First-principles data

When the Lu-Ta-Re-Os compound LuTa4Re3Os2 [R-3m, #166] is calculated with DFT-r2SCAN, the incompressibility is 270 GPa.
When CaAu5 [P6/mmm] is calculated with DFT-r2SCAN, the incompressibility is 112 GPa.
We ran DFT-r2SCAN on AgCu2NbTe4 (silver copper niobium telluride) [P-42m, #111] and found that its incompressibility is 29 GPa.
When Ni2Hf3S6 (nickel hafnium sulfide) [P31m, #157] is calculated with DFT-r2SCAN, the incompressibility is 91 GPa.
When TlAl7Cr8Sb8O48 [Cmm2, #35] is calculated with r2SCAN+U, the incompressibility is 228 GPa.
We ran DFT-r2SCAN on the Ba-Cu compound BaCu [P6_3/mmc, #194] and found that its incompressibility is 18 GPa.
When Sr3SbAs [Pnma, #62] is calculated with r2SCAN+rVV10, the incompressibility is 34 GPa.
When the Mo-Ga-Al compound MoGaAl [Amm2, #38] is calculated with DFT-r2SCAN, the incompressibility is 161 GPa.
When AlAsO4 [I4_1md, #109] is calculated with DFT-r2SCAN, the incompressibility is 233 GPa. As measured, AlAsO4 (trigonal, P3121) has a bulk modulus of 36 GPa.
We ran DFT-r2SCAN on Sc3AsSe2 [Immm, #71] and found that its incompressibility is 87 GPa.
When CsTi9N12 (cesium titanium nitride) [C2/m, #12] is calculated with r2SCAN+rVV10, the incompressibility is 103 GPa.
When Ge7Si3O20 [Cmmm, #65] is calculated with DFT-r2SCAN, the incompressibility is 269 GPa.